Computed values

Calculations on Au on Si's site in diamond cubic Si in Fd-3m (charge +1, no free-carrier scattering) with PBEsol (partly with r2SCAN force constants) + T-matrix and Boltzmann transport (remark: the same calculation in r2SCAN missed its lab check on dopants that give free carriers; rough, as its electronic state depends on the k-points; the force constants are rough; sensitive to a small gap between the defect's levels) yield a defect density required to reduce the lattice thermal conductivity by 10% at 300 K of 3.5e+17 cm^-3 and a defect density required to reduce the lattice thermal conductivity by 50% at 300 K of 1.1e+19 cm^-3. With HSE06 (partly with r2SCAN force constants) + T-matrix and Boltzmann transport, we obtain for Y_Ga in ZnInGaO₄ in R3m (direction-averaged, ordered cell, neutral charge state) (remark: the same calculation in r2SCAN missed its lab check; the real, disordered material conducts heat much less well) a defect density required to reduce the lattice thermal conductivity by 10% at 300 K of 1.1e+20 cm^-3. With HSE06 (partly with r2SCAN force constants) + T-matrix and Boltzmann transport, we obtain for La_Si in 4H-SiC (4H, Si(k) site, q = -1, free-carrier scattering neglected, directionally averaged) (remark: the same calculation in r2SCAN missed its lab check on dopants that give free carriers; the defect's scattering is probably a little low; from a small supercell, whose images affect the defect strongly) a defect density required to reduce the lattice thermal conductivity by 10% at 300 K of 1.4e+18 cm^-3 and a defect density required to reduce the lattice thermal conductivity by 50% at 300 K of 2.7e+19 cm^-3. Calculations on Al_C in diamond (C) (-1 charge state, excluding phonon scattering by free carriers) with HSE06 (partly with r2SCAN force constants) + T-matrix and Boltzmann transport (remark: the same calculation in r2SCAN missed its lab check on dopants that give free carriers) yield a defect density required to reduce the lattice thermal conductivity by 10% at 300 K of 1.8e+18 cm^-3 and a defect density required to reduce the lattice thermal conductivity by 50% at 300 K of 3.1e+19 cm^-3. Calculations on Se_N in wurtzite AlN in P6₃mc (+1 charge state, excluding phonon scattering by free carriers, isotropic average) with HSE06 (partly with r2SCAN force constants) + T-matrix and Boltzmann transport (remark: the same calculation in r2SCAN missed its lab check on dopants that give free carriers; the defect's scattering is probably a little low) yield a defect density required to reduce the lattice thermal conductivity by 10% at 300 K of 2.9e+18 cm^-3 and a defect density required to reduce the lattice thermal conductivity by 50% at 300 K of 5.2e+19 cm^-3. Calculations on Bi on Ga's site in zinc-blende GaAs in F-43m (neutral) with r2SCAN + T-matrix and Boltzmann transport (remark: this method missed its lab check) yield a defect density required to reduce the lattice thermal conductivity by 10% at 300 K of 2.5e+18 cm^-3 and a defect density required to reduce the lattice thermal conductivity by 50% at 300 K of 6.7e+19 cm^-3. Calculations on Co on Al's site in α-Al2O3 in R-3c (charge -1, 3 unpaired electrons, no free-carrier scattering, averaged over directions) with HSE06 (partly with r2SCAN force constants) + T-matrix and Boltzmann transport (remark: the same calculation in r2SCAN missed its lab check on dopants that give free carriers; the defect's scattering is probably a little low; leaves out scattering by the defect's spin or reorientation) yield a defect density required to reduce the lattice thermal conductivity by 10% at 300 K of 5.4e+19 cm^-3.